formula & space group & theory & bulk modulus [GPa] \\
\hline
As2 Cu2 Th1 & Pnma, No. 62 & r²SCAN & 111 \\